Calculated properties

Formula, Space group, System, Functional, E_form [eV]
zinc blende HgTe, -, "neutral vacant Te site, Te-rich limit, 32-atom supercell", PET-OMat-S (machine-learned potential), 1.33
ordered MoS0.5Se1.5, "P3m1, trigonal", "neutral S self-interstitial, relative to the pure elements, supercell of 24 atoms", rev-vdW-DF2, 2.14
In6AlP7, "I-4m2, tetragonal", "neutral vacant In site (site 2 of 3), relative to the pure elements, supercell of 28 atoms", MACE-MPA-0+D3(BJ) (machine-learned potential), 3.58
ordered Hf0.5Zr0.5N, "P-3m1, trigonal", "neutral vacant N site (next to 6 Zr), relative to the pure elements, supercell of 32 atoms", DFT (LDA), 4.23